Computed values

the gas-phase reaction SiH3(CH2SiMe3) → SiH3 + CH2SiMe3; a collision-limit estimate on ωB97M(2)//PBE0-D3(BJ) (remark: not checked against measurements); log10 of an upper bound on the high-pressure rate constant in s⁻¹ (200 °C): -22.1; log10 of an upper bound on the high-pressure rate constant in s⁻¹ (300 °C): -14.9; log10 of an upper bound on the high-pressure rate constant in s⁻¹ (400 °C): -9.8
O_i defect in amorphous In-Ga-Zn oxide, cation ratio In:Ga:Zn = 10:1:1, site that forms a peroxide in charge state 0, with one O bonded to In at 2.23 and 2.25 Å and the other to Zn at 1.97 Å and In at 2.26 and 2.41 Å; DD-PBE0 (remark: a learned potential made the glass; not checked against measurements, and a related check on crystals missed; a single hole may be bound too weakly; one site in one model); transition level below conduction band (0/-1): 0.45 eV; transition level below conduction band (-1/-2): 0.91 eV; transition level above valence band (0/-1): 2.31 eV; transition level above valence band (-1/-2): 1.85 eV
Ru (Fm-3m), Ru-site Al at the (111) ISF, bulk site taken as the zero of energy; r²SCAN (VASP) (remark: not checked against measurements; the reference site may not be converged); site energy (1.1 Å from the fault's middle, in hexagonal stacking): 0.300 eV; site energy (3.2 Å from the fault's middle, in cubic stacking): 0.077 eV; site energy (5.4 Å from the fault's middle, in cubic stacking): -0.081 eV; site energy (9.8 Å from the fault's middle, in cubic stacking): -0.034 eV
a-In-Ga-O (cation ratio In:Ga = 3:1), O atom (bonded to 3 In; 2.58 Å from the defect) at interstitial H (charge -1; as H on metal; nearest metals In at 1.8 Å, In at 1.9 Å, Ga at 3.1 Å, In at 3.2 Å and In at 3.4 Å); r²SCAN (remark: such values missed their lab check; a learned potential made the glass; usually not the lowest form at this charge; includes a lasting rearrangement of the glass); quadrupole coupling C_Q of ¹⁷O: -4.12 MHz; field-gradient asymmetry η: 0.84